Calculated properties

1. GaGe₂Sb (I-42d), neutral Ga antisite on the Ge site (Ga_Ge), 32-atom supercell: HSE06 D(E) averaged from about 0.4 eV below to about 0.4 eV above E_F 0.116 states/eV per atom
2. (001) Pd₃Ag₂S surface (P4₁32), film thickness 5.4 Å: r2SCAN calculated energy band gap 0.00 eV; vs observed: bulk Pd3Ag2S (phase not stated): band gap = 0 eV (a metal, no gap)
3. BaSrAgSbO₆ (I-4): r2SCAN mass density 6.517 g cm⁻³, mean NN distance 2.136 Å, cell parameter a 5.545 Å, c lattice constant 9.126 Å, mean bond length at the Ba site for 8-fold coordination 2.802 Å, mean bond length at the Sr site for 8-fold coordination 2.713 Å
4. L12 TaCo₃ (Pm-3m): SCAN+rVV10 D(E) averaged from about 0.4 eV below to about 0.4 eV above E_F 0.743 states/eV per atom
5. Ru₃CuAl₄ (P4/mmm), neutral Ru vacancy (V_Ru) (site 3 of 3), 32-atom supercell: r²SCAN+D3(BJ)-ATM D(E) averaged from about 0.4 eV below to about 0.4 eV above E_F 0.338 states/eV per atom
6. (110) Bi₂Si₂O₇ surface (C2/m), film thickness 11.1 Å: SG4 electron affinity 3.22 eV
7. Fe₄ZnGa (C2/m): PBEsol+SOC D(E) averaged from about 0.2 eV below to about 0.2 eV above E_F 0.424 states/eV per atom, highest spin moment of any atom 2.278 Bohr magnetons, maximum magnitude of the site-projected orbital moment 0.056 Bohr magnetons
8. In₃GaAl₃As₇ (Imm2), neutral Al vacancy (V_Al) (site 3 of 3), 28-atom supercell, referenced to the pure elements: r2SCAN (remark: doubtful: it includes the strain energy of another functional's geometry) formation energy E_f 4.30 eV
9. vanadium oxymonochloride (Pmmn), 2D slab, 2 ML: LDA+U IP 6.92 eV
10. (100) HgP₂ surface (Pna2₁), film thickness 9.8 Å: LDA IP 4.67 eV
11. Ag₂Cu₃NiSn₂ (Pmm2), neutral Cu antisite on the Sn site (Cu_Sn) (site 1 of 2), 32-atom supercell, referenced to the pure elements: r²SCAN+rVV10 formation energy E_f 0.57 eV
12. L12 YPd3 (Pm-3m), neutral Y vacancy, 32-atom cell: r2SCAN mean radial displacement of the defect's first coordination shell (positive outward) -0.066 Å, maximum host-atom displacement Δr_max 0.066 Å
13. CaPd₄Au₈ (C2/m): HSE06 D(E) averaged from about 0.4 eV below to about 0.4 eV above E_F 0.256 states/eV per atom
14. Sr₃SeTe₂ (P-3m1), neutral Sr vacancy (V_Sr) (next to 3 Se and 3 Te), 24-atom supercell, referenced to the pure elements: HSE06 (remark: doubtful: it includes the strain energy of another functional's geometry) formation energy E_f 6.97 eV
15. (110) CaScZnGa surface (F-43m), film thickness 7.3 Å: r2SCAN work function φ 3.60 eV
16. LaTiMnB₂ (F222): LDA D(E) averaged from about 0.4 eV below to about 0.4 eV above E_F 1.008 states/eV per atom, spin polarization near E_F -2.70 %, highest spin moment of any atom 0.847 Bohr magnetons